r2SCAN gives LaCoPtSi2 (space group I-4m2) a net magnetic moment μ of 0.25 μB/atom.
PBE predicts that Sr2HfSnO6 (space group P4/mmm) (at 4 GPa) (remark: doubtful) has a hole effective mass m_h* harmonically averaged over directions of 1.259 m_0.
AM05 gives MoO3-II (space group P2_1/m) (remark: doubtful: it includes the strain energy of another functional's geometry) a relative energy vs. the Pnma polymorph of 0.11 meV/atom.
PBE predicts that wurtzite HgS (space group P6_3mc) (-2.4% uniaxial strain parallel to [11-20]) has a mean ε_trans of 0.841 %.
PBEsol predicts that ScInN2 (space group P4/mmm) (remark: doubtful) has an ε(0) of 62.6.
PBEsol predicts that TiNiGeSi (space group Pmn2_1) has a density of states N(E) averaged over approximately E_F ± 0.2 eV of 0.331 states/eV per atom.
r2SCAN gives FeCo2Ni (space group Cmmm) (remark: doubtful: it includes the strain energy of another functional's geometry) an E_f of -0.02 eV atom⁻¹.
vdW-DF-cx gives HfZrCl8 (space group P2) (at 8 GPa) a volume of 20.7 A^3/atom.
HSE06+SOC predicts that trigonal Te (space group P3_121) (+1.6% equibiaxial strain in (0001)) (remark: doubtful: the step to a band edge, which was taken from another method's bands, may not hold here) has a calculated bandgap of 0.26 eV. Experiment gives unstrained Te (P3121) a band gap of 0.33 eV (298 K).
PET-MAD-S 1.6 (machine-learned potential) predicts that Ti3VC2N2 (space group Cm) has a G_H of 168.9 GPa and a polycrystalline Young's modulus (Hill) of 418.9 GPa.
r2SCAN+rVV10 gives PtNiCu2Al4 (space group Pmmm) (-1% equibiaxial strain in (001)) a density of states N(E) averaged over approximately E_F ± 0.2 eV of 0.230 states/eV per atom.
SevenNet-l3i5 (machine-learned potential) gives ScNbO4 (space group Cmmm) an E_f of -2.96 eV atom⁻¹.
rVV10 predicts that ThCu2 (space group P6/mmm) has a density of states N(E) averaged over approximately E_F ± 0.2 eV of 0.763 states/eV per atom and an average Fermi velocity of 3.948 10⁵ m/s.
PET-MAD-S 1.6+D3(BJ) (machine-learned potential) predicts that Pt3S2Se4 (space group C2/m) ((001) plane strained biaxially by -2.4%, remaining dimensions unchanged) (remark: doubtful: it relaxed to a cell whose proportions differ from the given one's by over 8%; without LO-TO splitting) has a highest-frequency Γ mode without LO–TO splitting of 328 1/cm.
HSE06@PBE predicts that Cs2Zn2Sb2SeS5 (space group Cm) has a calculated bandgap of 1.50 eV.
PBE+U gives Ba2GdAg5Se6 (space group C2/m) a cell parameter a of 14.53 Å, a cell length b of 4.395 Å, a cell parameter along the c axis of 11.61 Å and a conventional unit-cell parameter β of 94.10 deg.
LDA gives CuS (space group P6_3mc) a density of states N(E) averaged over approximately E_F ± 0.2 eV of 0.737 states/eV per atom.
rev-vdW-DF2 gives Ge2SSe (space group Pmn2_1) a volume of 22.3 A^3/atom.
PBE predicts that AlNi (space group R-3m) (remark: without LO-TO splitting) has a highest-frequency Γ mode without LO–TO splitting of 340 1/cm.
rev-vdW-DF2 predicts that Ti2SSe2Te (space group P3m1) (+3% biaxial strain in the (0001) plane) has a strain energy E_s of 14.39 meV/atom and a half-trace of the in-plane stress tensor (compression negative) of 3.223 GPa.
MACE-MPA-0+D3(BJ) (machine-learned potential) gives CsRbAu2O4 (space group Amm2) (remark: doubtful: it relaxed to a cell whose proportions differ from the given one's by over 8%) a minimum optical phonon frequency ω_min at the Γ point (imaginary modes negative) of 55.28 1/cm.
Stillinger-Weber (force field) gives a 2D form of Mo2Te3S (in-plane ε_xx = ε_yy = +1.2%) a strain energy E_s of 3.106 meV/atom and a mean in-plane stress (σ_xx + σ_yy)/2 (negative in compression) of 1.154 N/m.
PBE+SOC predicts that cubic GeTe has a bulk modulus B_0 of 49 GPa. In the lab, GeTe (R3m) shows a bulk modulus of 49.9 GPa.
PET-OMAD-S+D3(BJ) (machine-learned potential) predicts that 1T-SnSe2 (+2.4% equibiaxial strain in (0001)) (remark: doubtful: it relaxed to a cell whose proportions differ from the given one's by over 8%) has a strain energy E_s of 6.532 meV/atom and a half-trace of the in-plane stress tensor (compression negative) of 1.766 GPa.